DFT results

Crystal; System; Theory; Remark; Result
S_Se in free-standing monolayer InSe; -; hybrid DFT (HSE06); such sites, shapes and spins missed their lab check; "total spin moment, charge state +2 0.0 Bohr magnetons; dNN(S–In), q = +2 2.43 Å; QB(S) at q = +2 -1.01 e; total spin moment, charge state +1 1 Bohr magnetons; dNN(S–In), q = +1 2.49 Å; QB(S) at q = +1 -0.90 e"
missing W atom next to an adsorbed H atom in unsupported monolayer 2H-WSe2; -; hybrid DFT (HSE06); such sites, shapes and spins missed their lab check; "total spin moment, charge state +1 0.0 Bohr magnetons; dNN(H–Se), q = +1 1.48 Å; h_H above the outer atomic plane (q = +1) 1.20 Å; QB(H) at q = +1 -0.08 e; total spin moment, charge state 0 1 Bohr magnetons; dNN(H–Se), q = 0 1.49 Å"
regular Si-Si bond with added H near the interface of SiO2 on Si(001); 0.2 Å into the amorphous SiO2 from interface 2; hybrid DFT (HSE06); "one site in one model; the passivant doesn't stay bonded at the defect; the defect moves or rebonds away from this site"; "net spin moment, q = +1 0.00 Bohr magnetons; nearest-neighbor distance of the H atom, to Si, charge state +1 1.626 Å; IAO charge on the hydrogen atom (q = +1) -0.15 e"
near-interfacial As DB site (backed by one In and two Ga) with hydrogen added to it in the Al2O3/In0.5Ga0.5As(110) heterostructure; 1.0 Å into the In0.5Ga0.5As from interface 2, the lower (110) face of In0.5Ga0.5As against Al2O3; hybrid DFT (HSE06); one site in one model; "net spin moment, q = -1 1 Bohr magnetons; largest atomic Hirshfeld spin population, on Ga, charge state -1 0.33 Bohr magnetons"
Si4O5N2 on Si(001); Si dangling bond (backed by three Si, a model of the Pb1 centre) near the interface, 1.1 Å into the Si from interface 2; hybrid DFT (HSE06); one site in one model; "net spin moment, q = 0 1 Bohr magnetons; distance from the Si atom to its nearest bonded neighbour, Si, charge state 0 2.317 Å; IAO charge on the silicon atom (q = 0) -0.07 e; largest atomic Hirshfeld spin population, on Si, charge state 0 0.56 Bohr magnetons"
Si-rich a-SiN:H (13% H) containing one added Ru atom; charge +1, mean over cells' lowest sites; DFT (r2SCAN); the glass is a bond-switching model; M_tot 1 Bohr magnetons
an O vacancy with added H and F near the interface of amorphous SiO2 on amorphous InGaZnO4 (model 2); 0.4 Å into the amorphous SiO2 from interface 1; hybrid DFT (HSE06); one site in one model; net spin moment, q = 0 0.00 Bohr magnetons
an O vacancy near the interface of amorphous HfO2 on amorphous In3GaZn2O8; 6.6 Å into the amorphous In3GaZn2O8 from interface 2, at a site bonded to 1 Ga + 1 In + 1 Zn; hybrid DFT (HSE06); "one site in one model; the defect moves or rebonds away from this site"; "net spin moment, q = +2 0.00 Bohr magnetons; closest Ga···In approach across the vacancy at charge state +2 3.65 Å"